Calculated properties

Within r2SCAN with semicore states, an O atom (bonded to 2 In and 1 Zn at 1.94 to 2.11 Å) in amorphous InGaZnO4 of low density (4.75 g/cm³) (defect-free, quenched sample 3) (remark: such values missed their lab check; a learned potential made the glass; the sign means little, as η is near 1) is found to have a C_Q(¹⁷O) of -5.10 MHz.